DFT results

Crystal & Symmetry & Case & Theory & Remark & Result \\
\hline
α-quartz SiO2 & P3221 & P on Si's site next to interstitial H, net spin 1 μB at charge -1 and 0 μB at charge -2, in a metastable form at charge -1 & HSE & one charge is never the lowest (negative U); the pair isn't bound at some charges; such energies were too low in their lab check & classical (Franck-Condon) emission energy for radiative electron capture at charge -1 1.17 eV; vertical absorption energy for exciting an electron from the defect at charge -2 to the conduction band 4.53 eV; vertical optical emission energy, defect to valence band, charge -2 before capture 3.29 eV; vertical hole photoionization energy of the defect in charge state -1 6.65 eV \\
wurtzite GaN & P63mc & Be on Ga's site next to Mg on Ga's site, net spin 1 μB at charge +1 and 0 μB at charge 0 & r²SCAN & one charge is never the lowest (negative U); the spin is unsure; one charge would lose its carrier to a band; such energies were too low in their lab check & classical (Franck-Condon) emission energy for radiative electron capture at charge +1 1.42 eV; vertical hole photoionization energy of the defect in charge state +1 0.95 eV \\
4H-SiC & P63mc & B on C's site next to a vacancy of Si, on the hexagonal site of C and the hexagonal site of Si, net spin 0 μB at charge +1 and 1 μB at charge 0 & HSE & one charge is never the lowest (negative U); the same atoms are lower as another defect; the spin is unsure; it has rearranged away from the named sites; such energies were too low in their lab check & classical (Franck-Condon) emission energy for radiative electron capture at charge +1 0.36 eV; vertical absorption energy for exciting an electron from the defect at charge 0 to the conduction band 1.46 eV; vertical optical emission energy, defect to valence band, charge 0 before capture 1.68 eV; vertical hole photoionization energy of the defect in charge state +1 2.78 eV \\
rutile stannic oxide & P4$_{2}$/mnm, no. 136 & iridium dopant on a tin site (IrSn), total magnetization (μB): 2 for q = +1, 1 for q = 0 & HISS & such values missed their lab check & classical (Franck-Condon) emission energy for radiative electron capture at charge +1 1.19 eV; vertical absorption energy for exciting an electron from the defect at charge 0 to the conduction band 2.72 eV; vertical optical emission energy, defect to valence band, charge 0 before capture 1.33 eV; vertical hole photoionization energy of the defect in charge state +1 2.86 eV \\
A-type lanthanum(III) oxide & - & nitrogen dopant on an oxygen site (NO), spin state with total moment 0 μB for defect charge +7 and 1 μB for defect charge +6, metastable form of the defect at charge +7 & HISS & it has rearranged away from the named sites; a lower electronic state was found; one charge is never the lowest (negative U); an unsure charge correction; such values missed their lab check & classical (Franck-Condon) emission energy for radiative electron capture at charge +7 3.78 eV \\
monoclinic hafnium dioxide & - & hydrogen–silicon defect pair (H$_\text{i}$–Si$_\text{Hf}$), total magnetization (μB): 1 for q = 0, 0 for q = -1 & HISS & one charge is never the lowest (negative U); such values missed their lab check & classical (Franck-Condon) emission energy for radiative electron capture at charge 0 0.61 eV; vertical absorption energy for exciting an electron from the defect at charge -1 to the conduction band 6.21 eV \\
β-trisilicon tetranitride & - & silicon–magnesium defect pair (SiN–MgSi), 3-fold Si-coordinated N site, mean distance 1.74 Å, total magnetic moment 0 μB for q = -1 and 1 μB for q = -2, metastable configuration for q = -1 & r²SCAN & such energies were too low in their lab check & classical (Franck-Condon) emission energy for radiative electron capture at charge -1 0.35 eV; vertical absorption energy for exciting an electron from the defect at charge -2 to the conduction band 2.83 eV; vertical optical emission energy, defect to valence band, charge -2 before capture 2.16 eV; vertical hole photoionization energy of the defect in charge state -1 4.64 eV \\
ordered Hf$_{0.5}$Zr$_{0.5}$O$_{2}$ & Pc, no. 7 & vacancy–magnesium defect pair (VO–MgHf), O site, 2 Hf + 2 Zr neighbours at a mean 2.19 Å, net moment 1 μB at charge -1 and 0 μB at charge -2, metastable form at charge -1 & HSE & such energies were too low in their lab check & classical (Franck-Condon) emission energy for radiative electron capture at charge -1 0.39 eV; vertical absorption energy for exciting an electron from the defect at charge -2 to the conduction band 2.22 eV \\
diamond cubic elemental silicon & - & manganese–gold defect pair (Mn$_\text{i}$–Au$_\text{Si}$), total magnetization (μB): 3 for q = +1, 4 for q = 0 & DD-r²SCAN & may be a broken-symmetry spin state; such values missed their lab check & classical (Franck-Condon) emission energy for radiative electron capture at charge +1 0.59 eV; vertical absorption energy for exciting an electron from the defect at charge 0 to the conduction band 0.78 eV; vertical optical emission energy, defect to valence band, charge 0 before capture 0.37 eV; vertical hole photoionization energy of the defect in charge state +1 0.56 eV \\
α-Al2O3 & R-3c & Mo on Al's site, net spin 2 μB at charge +1 and 3 μB at charge 0 & HSE & such energies were too low in their lab check & classical (Franck-Condon) emission energy for radiative electron capture at charge +1 3.55 eV; vertical absorption energy for exciting an electron from the defect at charge 0 to the conduction band 5.76 eV; vertical optical emission energy, defect to valence band, charge 0 before capture 2.36 eV; vertical hole photoionization energy of the defect in charge state +1 4.56 eV \\
bixbyite indium sesquioxide & - & silver dopant on an indium site (AgIn), 6-fold O-coordinated In site, mean distance 2.19 Å, total magnetic moment 1 μB for q = +1 and 0 μB for q = 0, metastable configuration for q = +1 & HSE & such energies were too low in their lab check & classical (Franck-Condon) emission energy for radiative electron capture at charge +1 1.09 eV; vertical absorption energy for exciting an electron from the defect at charge 0 to the conduction band 2.53 eV \\
rutile germanium oxide & - & nitrogen dopant on an oxygen site (NO), total magnetization (μB): 1 for q = 0, 0 for q = -1 & DD-r²SCAN & such values missed their lab check & classical (Franck-Condon) emission energy for radiative electron capture at charge 0 0.76 eV; vertical absorption energy for exciting an electron from the defect at charge -1 to the conduction band 3.25 eV; vertical optical emission energy, defect to valence band, charge -1 before capture 1.75 eV; vertical hole photoionization energy of the defect in charge state 0 4.24 eV \\
MgO & Fm-3m & Ti on Mg's site, net spin 1 μB at charge +1 and 2 μB at charge 0 & HISS & such values missed their lab check & classical (Franck-Condon) emission energy for radiative electron capture at charge +1 0.96 eV; vertical absorption energy for exciting an electron from the defect at charge 0 to the conduction band 3.74 eV; vertical optical emission energy, defect to valence band, charge 0 before capture 4.07 eV; vertical hole photoionization energy of the defect in charge state +1 6.85 eV \\
anatase titania & I4$_{1}$/amd, no. 141 & tin dopant on a titanium site (SnTi), total magnetization (μB): 1 for q = +1, 0 for q = 0 & DD-r²SCAN & such values missed their lab check & classical (Franck-Condon) emission energy for radiative electron capture at charge +1 1.81 eV \\
cubic yttrium(III) oxide & - & bismuth dopant on an yttrium site (BiY), Y site, CN = 6 (O), d$_{avg}$ = 2.28 Å, M = 0 μB (q = +2), 1 μB (q = +1) & r²SCAN & one charge is never the lowest (negative U); the host also self-traps holes; such energies were too low in their lab check & vertical optical emission energy, defect to valence band, charge +1 before capture 0.05 eV; vertical hole photoionization energy of the defect in charge state +2 2.42 eV \\
monoclinic ZrO2 & P21/c & As on O's site, on the O site with 4 Zr neighbours at a mean 2.21 Å, net spin 0 μB at charge +5 and 1 μB at charge +4, in a metastable form at charge +5 & r²SCAN & it has rearranged away from the named sites; one charge is never the lowest (negative U); an unsure charge correction; such energies were too low in their lab check & classical (Franck-Condon) emission energy for radiative electron capture at charge +5 0.72 eV \\
cubic zinc(II) selenide & - & phosphorus dopant on a selenium site (PSe), total magnetization (μB): 1 for q = 0, 0 for q = -1 & r²SCAN & depends on the cell's size; such energies were too low in their lab check & classical (Franck-Condon) emission energy for radiative electron capture at charge 0 1.59 eV; vertical absorption energy for exciting an electron from the defect at charge -1 to the conduction band 1.79 eV; vertical optical emission energy, defect to valence band, charge -1 before capture 0.09 eV; vertical hole photoionization energy of the defect in charge state 0 0.29 eV \\